Computed values

the decomposition step of surface-bound cyclic C(CH$_{2}$CH$_{3}$)CH$_{2}$CH$_{2}$CH$_{2}$CH to cyclic C(CH$_{2}$CH$_{3}$)CH$_{2}$CH$_{2}$CHCH plus adsorbed H on Rh(100) was studied in harmonic transition-state theory on rev-vdW-DF2 (remark: this method missed its lab check on barriers), where its log10 k$_{f}$(200 °C) in s⁻¹ equals 11.2, its log10 k$_{f}$(300 °C) in s⁻¹ equals 11.6, its log10 k$_{f}$(400 °C) in s⁻¹ equals 11.8, its log10 of the reverse rate constant in s⁻¹ at 300 °C, per site at unit coverages equals 6.7 and its log10 of the reaction probability per gas-surface collision at 300 °C equals 0.0.